Computed values

| formula | space group | method | result |
|---|---|---|---|
| scandium tungsten rhodium boride Sc$_2$WRh$_5$B$_2$ | P4/mbm | DFT (r2SCAN) | number of 3d electrons per scandium atom in filled states 1.7; scandium 3d band centre (filled states only, Fermi level at zero) -3.14 eV; number of 5d electrons per tungsten atom in filled states 4.8; tungsten 5d band centre (filled states only, Fermi level at zero) -3.18 eV; number of 4d electrons per rhodium atom in filled states 8.2; rhodium 4d band centre (filled states only, Fermi level at zero) -3.70 eV |
| Ca3SiO4Cl2 | P21/c | DFT (r2SCAN) | number of 3p electrons per silicon atom in filled states 0.9; mean energy of the filled silicon 3p states measured from the valence band edge -3.35 eV; number of 2p electrons per oxygen atom in filled states 5.3; mean energy of the filled oxygen 2p states measured from the valence band edge -1.75 eV; number of 3p electrons per chlorine atom in filled states 5.7; mean energy of the filled chlorine 3p states measured from the valence band edge -1.51 eV |
| Mg2Al2Se5 | P-3m1 | r2SCAN+rVV10 | number of 3p electrons per aluminum atom in filled states 1.6; number of 4p electrons per selenium atom in filled states 4.9; mean energy of the filled selenium 4p states measured from the valence band edge -2.64 eV |
| osarsite (OsAsS) | P2$_1$/c | DFT (r2SCAN) | number of 5d electrons per osmium atom in filled states 6.9; mean energy of the filled osmium 5d states measured from the valence band edge -2.68 eV; number of 4s electrons per arsenic atom in filled states 1.7; mean energy of the filled arsenic 4s states measured from the valence band edge -10.85 eV; number of 4p electrons per arsenic atom in filled states 3.3; mean energy of the filled arsenic 4p states measured from the valence band edge -3.51 eV |
| Sc$_4$FeCu intermetallic | P4/mmm | DFT (r2SCAN) | number of 3d electrons per scandium atom in filled states 1.9; scandium 3d band centre (filled states only, Fermi level at zero) -1.32 eV; number of 3d electrons per iron atom in filled states 6.8; iron 3d band centre (filled states only, Fermi level at zero) -1.94 eV; number of 3d electrons per copper atom in filled states 9.7; copper 3d band centre (filled states only, Fermi level at zero) -3.49 eV |
| zirconium molybdenum germanide Zr$_2$MoGe$_6$ | C222 | DFT (r2SCAN) | number of 4d electrons per zirconium atom in filled states 3.3; zirconium 4d band centre (filled states only, Fermi level at zero) -2.43 eV; number of 4d electrons per molybdenum atom in filled states 5.4; molybdenum 4d band centre (filled states only, Fermi level at zero) -2.33 eV; number of 4s electrons per germanium atom in filled states 1.4; germanium 4s band centre (filled states only, Fermi level at zero) -8.54 eV |
| cesium potassium gallium antimonide Cs$_6$K$_3$GaSb$_4$ | P6$_3$/mmc | r2SCAN+rVV10 | number of 4p electrons per gallium atom in filled states 2.1; number of 5s electrons per antimony atom in filled states 1.7; mean energy of the filled antimony 5s states measured from the valence band edge -7.74 eV; number of 5p electrons per antimony atom in filled states 4.5; mean energy of the filled antimony 5p states measured from the valence band edge -0.70 eV |
| HfFe$_4$Ag intermetallic | F$\bar{4}$3m | DFT (r2SCAN) | number of 5d electrons per hafnium atom in filled states 3.3; hafnium 5d band centre (filled states only, Fermi level at zero) -2.41 eV; number of 3d electrons per iron atom in filled states 6.8; iron 3d band centre (filled states only, Fermi level at zero) -2.48 eV; number of 4d electrons per silver atom in filled states 9.7; silver 4d band centre (filled states only, Fermi level at zero) -5.33 eV |